DFT results

The reaction C4H7O2* + H2 → nPrCOOH + H* at a full inhibitor layer of butanoic acid (bound by nPrCOOH + OH* → C4H7O2* + H2O; 3.4 per nm²) on amorphous SiO₂ with 4.1 OH per 100 Å² of surface (slab cell with a surface area of 1.45 nm²) was studied in r²SCAN+rVV10 (remark: one patch of a glass that a learned potential made; the saddle covers only part of the step; the slab has a lower form), where its Bader charge of the reacting Si atom at the transition state equals 3.31 e.
Within transition-state theory on r²SCAN+rVV10, the reaction [C4H7O2]* + HfCl4 → Cl* + [C4H7O2]HfCl3* at a full inhibitor layer of butanoic acid (bound by nPrCOOH → C4H7O2* + ½ H2; 6.1 per nm²), less one molecule per cell, on pristine Cu(111) (1.48 nm² periodic slab, gas held at 10 Pa) (remark: not checked against measurements; from a constrained structure, not a true saddle; the top may be a constrained point on the way into the layer; with estimated vibrations) is found to have a log10 of the net rate per site in s⁻¹, ignoring competing reactions (150 °C) of -5.8, a log10 of the net rate per site in s⁻¹, ignoring competing reactions (250 °C) of -4.8 and a log10 of the net rate per site in s⁻¹, ignoring competing reactions (350 °C) of -4.1.
Within transition-state theory on HSE06-D3(BJ)//r²SCAN+rVV10, HfCl4 adsorbed on a full inhibitor layer of dichlorodimethylsilane (bound by SiMe2Cl2 + H* → SiC2H6Cl* + HCl; 3.3 per nm²) on amorphous HfO₂ with 6.7 OH per 100 Å² of surface (1.19 nm² periodic slab, gas held at 10 Pa) (remark: not checked against measurements; one patch of a glass that a learned potential made; with estimated vibrations) is found to have a log10 of the equilibrium fractional coverage by the intact molecule, ignoring reactions (250 °C) of -5.8.
Within transition-state theory on optB88-vdW//r²SCAN+rVV10, the reaction [C6H5N]H* + AlEt3 → [C6H5N]AlEt2* + C2H6 (AlEt3 = triethylaluminium) at a full inhibitor layer of aniline (bound by aniline → C6H6N* + ½ H2; 2.7 per nm²) on pristine W(110) (1.48 nm² periodic slab, gas held at 10 Pa) (remark: not checked against measurements; with estimated vibrations) is found to have a Arrhenius activation energy of the reaction from the adsorbed state (250 °C) of 1.15 eV, a log10 of the rate constant of the reaction from the adsorbed state in s⁻¹ (250 °C) of 2.0, a log10 of the reverse rate constant in s⁻¹ (250 °C) of -1.9, a Arrhenius activation energy of desorption of the gaseous product (250 °C) of 0.48 eV, a log10 of the rate constant of desorption of the gaseous product in s⁻¹ (250 °C) of 11.2 and a log10 of the reaction probability per collision (250 °C) of -4.8.